CdZn2O3 (#9) | DFT (r2SCAN) (remark: without LO-TO splitting) | highest phonon wavenumber at q = 0 (without LO–TO splitting): 537 1/cm